First-principles data

The (11-20) surface of Zr2S3 [R-3] (9.2 Å film) was studied in HISS, where its calculated E<sub>gap</sub> equals 0.0 eV.
In<sub>Ga</sub> (site 2 of 6) in Ga<sub>3</sub>P<sub>2</sub>As [P3m1] (1 in every 24 substituted) was studied in PBEsol+D3(BJ) (remark: doubtful: it includes the strain energy of another functional's geometry), where its substitutional energy equals 0.5 eV.
Within r2SCAN+rVV10, titanium nickel telluride (TiNi<sub>2</sub>Te<sub>3</sub>) [P2<sub>1</sub>/m] is found to have a unit-cell edge length a of 7.339 Å, a lattice parameter b of 3.789 Å and a c-axis lattice parameter of 10.13 Å.
A nanosheet of ZrGeSeTe<sub>3</sub> [Cmc2<sub>1</sub>] (1-layer) was studied in r2SCAN+D3(BJ), where its energy of cleavage equals 0.4 J/m².